Calculations on a pair made of F at an interstitial site and a vanadium substitutional on Si in 4H-SiC [P63mc, hexagonal] (4H polytype, charge +2, Cs symmetry, atom: the defect's F, with 1 C and 1 V as neighbours) with r2SCAN yield an on-site force constant (stiffest axis, with all other atoms held) of 40.2 eV/Å², an on-site force constant (middle axis, with all other atoms held) of 2.64 eV/Å² and an on-site force constant (softest axis, with all other atoms held) of 1.88 eV/Å².
With r2SCAN, we obtain for an ordered alloy with Ge on 1 of 8 Si sites in Si [Fd-3m] (neutral Si7Ge cell of symmetry P-43m, in shear on (111) along [11-2], other stresses relaxed) a distance between the Si-Ge neighbours that the load stretches most (at 0% shear strain) of 2.391 Å, a distance between the Si-Ge neighbours that the load stretches most (at 1.4% shear strain) of 2.391 Å, a distance between the Si-Ge neighbours that the load stretches most (at 3.5% shear strain) of 2.392 Å, a distance between the Si-Ge neighbours that the load stretches most (at 7% shear strain) of 2.396 Å, a distance between the Si-Ge neighbours that the load stretches most (at 10.5% shear strain) of 2.402 Å and a distance between the Si-Ge neighbours that the load stretches most (at 14% shear strain) of 2.409 Å.
Calculations on the polar Pca2₁ phase of ZrO2 with 6.25 cat.% Te (fully relaxed (zero stress), one Zr30Te2O64 SQS realization, single ferroelectric domain, Voigt axes 1 ∥ long lattice vector and 3 ∥ P counted from fluorite) with HSE06 (remark: not checked against measurements) yield an elastic constant C11 of 331 GPa, an elastic constant C22 of 373 GPa, an elastic constant C33 of 371 GPa, an elastic constant C23 of 122 GPa, an elastic constant C13 of 97 GPa and an elastic constant C12 of 129 GPa.
With ωB97M-V//PBE0-D3(BJ), we obtain for the gas-phase reaction IrF5 + SiH4 → IrHF4 + SiH3F (remark: not checked against measurements; the reactants first form a complex; oxidative addition wasn't searched) an activation enthalpy at 298 K (one step, from separated reactants) of -103.1 kJ/mol, a Gibbs energy of activation at 298 K and 1 bar (one step, from separated reactants) of -55 kJ/mol, a Gibbs energy of activation at 500 K and 1 bar (one step, from separated reactants) of -23 kJ/mol and a Gibbs energy of activation at 700 K and 1 bar (one step, from separated reactants) of 9 kJ/mol.